* Al3GaP4 (P-43m): rSCAN V/N 20.5 Å³/atom